DFT results

Compound & Space group & Case & Method & Result \\
\hline
CdMgSTe & #156 & [0001] axis strained uniaxially by +0.5% & GGA-PBEsol & lowest q = 0 optical phonon frequency ν_opt (minus sign if imaginary) 38.12 cm⁻¹ \\
BeSb4Si2Zn & #82 & - & r²SCAN+SOC & hole conductivity effective mass (directional harmonic mean) 0.137 m₀ \\
Al2GaInP2Sb2 & #3 & biaxial ε∥ = +1.2%, (001) plane & PET-OMat-S (machine-learned potential) & lowest q = 0 optical phonon frequency ν_opt (minus sign if imaginary) 56.14 cm⁻¹ \\
beryllium zinc selenide (BeZnSe2) & #26 & - & HSE & calculated bandgap energy 3.4 eV \\